Calculated properties

PBE0-D4//rev-vdW-DF2 run on solid Os(C9H12)(acac)2 (C9H12 has SMILES C1=CC2CC=CC(C1)C2), molecular crystal, space group P-1, 2 formula units per primitive cell, hypothetical packing copied from the Ru analogue (remark: the same calculation in rev-vdW-DF2 missed its lab check on differences between like compounds) finished: static sublimation energy (no vibrations) = 121.8 kJ/mol, sublimation enthalpy at 298 K = 116.6 kJ/mol, D4 dispersion part of the static sublimation energy = 136.6 kJ/mol
r2SCAN-D4//rev-vdW-DF2 run on solid Ru(C10H18N2P)(C5Me5) (C10H18N2P has SMILES CC(C)(C)c1n[n-]c(C(C)(C)C)p1), molecular solid, C2/c, 4 f.u. per primitive cell (remark: the same calculation in rev-vdW-DF2 missed its lab check on differences between like compounds) finished: static sublimation energy (no vibrations) = 110.4 kJ/mol, sublimation enthalpy at 298 K (estimated as the static energy minus 2RT) = 105.4 kJ/mol, D4 dispersion part of the static sublimation energy = 77.4 kJ/mol
r2SCAN-D4//rev-vdW-DF2 run on solid Y(hmds)(C5Me5)2, molecular solid, space group: P3̄, formula units per primitive cell: 6, packing: hypothetical, from the La analog (remark: the same calculation in rev-vdW-DF2 missed its lab check on differences between like compounds) finished: static sublimation energy (no vibrations) = 127.0 kJ/mol, sublimation enthalpy at 298 K (estimated as the static energy minus 2RT) = 122.0 kJ/mol, D4 dispersion part of the static sublimation energy = 94.6 kJ/mol
r2SCAN-D4//rev-vdW-DF2 run on sublimation Zn2(C6H19N4Si)2(hmds)2(s) → Zn2(C6H19N4Si)2(hmds)2(g) (C6H19N4Si has SMILES CN(C)[Si]([NH-])(N(C)C)N(C)C), molecular solid, P21/c, 2 f.u. per primitive cell (remark: the same calculation in rev-vdW-DF2 missed its lab check on differences between like compounds) finished: static sublimation energy (no vibrations) = 172.0 kJ/mol, sublimation enthalpy at 298 K (estimated as the static energy minus 2RT) = 167.0 kJ/mol, D4 dispersion part of the static sublimation energy = 129.6 kJ/mol
r2SCAN+rVV10//rev-vdW-DF2 run on solid Ti(hmds)2(NMe2)Cl, molecular solid, space group: P21/c, formula units per primitive cell: 8, packing: hypothetical, from the Zr analog (remark: the same calculation in rev-vdW-DF2 missed its lab check on differences between like compounds) finished: static sublimation energy (no vibrations) = 130.8 kJ/mol, sublimation enthalpy at 298 K (estimated as the static energy minus 2RT) = 125.9 kJ/mol
r2SCAN+rVV10//rev-vdW-DF2 run on the sublimation 1/2 Ti2(hmds)2(C3H9NSi)2(NMe2)2(s) → TiC11H33N3Si3(g) (C3H9NSi has SMILES C[Si](C)(C)[N-2]), molecular crystal, space group C2/c, 2 formula units per primitive cell (remark: the same calculation in rev-vdW-DF2 missed its lab check on differences between like compounds) finished: static sublimation energy (no vibrations) = 260.7 kJ/mol, sublimation enthalpy at 298 K (estimated as the static energy minus 2RT) = 255.8 kJ/mol
PBE0-D4//rev-vdW-DF2 run on solid Fe(C17H31Si)2 (C17H31Si has SMILES CC(C)[Si]([C-]1C=CC(C)(C)C=C1)(C(C)C)C(C)C), molecular solid, P1̄, 2 f.u. per primitive cell (remark: the same calculation in rev-vdW-DF2 missed its lab check on differences between like compounds) finished: static sublimation energy (no vibrations) = 136.0 kJ/mol, sublimation enthalpy at 298 K (estimated as the static energy minus 2RT) = 131.1 kJ/mol, D4 dispersion part of the static sublimation energy = 167.7 kJ/mol
rev-vdW-DF2 run on the sublimation Li2(C10H18N3)2(s) → Li2(C10H18N3)2(g) (C10H18N3 has SMILES CN(C)Cc1ccc(CN(C)C)[n-]1), molecular crystal, space group P21/c, 4 formula units per primitive cell (remark: this method missed its lab check on differences between like compounds; this functional's sublimation energies depend on the pseudopotentials) finished: static sublimation energy (no vibrations) = 133.7 kJ/mol, sublimation enthalpy at 298 K (estimated as the static energy minus 2RT) = 128.7 kJ/mol, energy to separate the crystal into unrelaxed molecules = 141.4 kJ/mol, energy change of a free molecule on relaxing from its shape in the crystal = -7.7 kJ/mol
r2SCAN+rVV10//rev-vdW-DF2 run on solid Mn(C11H25NPTe)2 (C11H25NPTe has SMILES CC(C)[N-]P(=[Te])(C(C)(C)C)C(C)(C)C), molecular solid, P21/c, 4 f.u. per primitive cell (remark: the same calculation in rev-vdW-DF2 missed its lab check on differences between like compounds; the crystal's bond lengths may be wrong, to judge by measurements) finished: static sublimation energy (no vibrations) = 154.1 kJ/mol, sublimation enthalpy at 298 K (estimated as the static energy minus 2RT) = 149.2 kJ/mol
PBE0-D4//rev-vdW-DF2 run on solid Eu(C2H12B2N)3(thf) (C2H12B2N has SMILES [BH3-][N+]([BH3-])(C)C), molecular crystal, space group Pca21, 8 formula units per primitive cell, an ordered model of a disordered crystal (remark: the same calculation in rev-vdW-DF2 missed its lab check on differences between like compounds) finished: static sublimation energy (no vibrations) = 115.7 kJ/mol, sublimation enthalpy at 298 K (estimated as the static energy minus 2RT) = 110.7 kJ/mol, D4 dispersion part of the static sublimation energy = 122.3 kJ/mol
rev-vdW-DF2 run on sublimation 1/2 Zn2(C9H18NO)2(Et)2(s) → ZnC11H23NO(g) (C9H18NO has SMILES CC1(C)CCCC(C)(C)N1[O-]), molecular crystal, space group P1̄, 1 formula unit per primitive cell, disorder removed by choosing one ordered configuration (remark: this method missed its lab check on differences between like compounds; this functional's sublimation energies depend on the pseudopotentials) finished: static sublimation energy (no vibrations) = 124.9 kJ/mol, sublimation enthalpy at 298 K = 121.6 kJ/mol
PBE0-D4//rev-vdW-DF2 run on solid Sm(C2H12B2N)3(thf) (C2H12B2N has SMILES [BH3-][N+]([BH3-])(C)C), molecular crystal, space group Pca21, 8 formula units per primitive cell (remark: the same calculation in rev-vdW-DF2 missed its lab check on differences between like compounds) finished: static sublimation energy (no vibrations) = 116.1 kJ/mol, sublimation enthalpy at 298 K (estimated as the static energy minus 2RT) = 111.1 kJ/mol, D4 dispersion part of the static sublimation energy = 122.7 kJ/mol